Calculated properties

Zn3PIBr2 [Pm] | HSE06 | calculated electronic band gap: 2.8 eV
YIn(AsO₄)₂ [#119] | HSE06 | calculated electronic band gap: 4.5 eV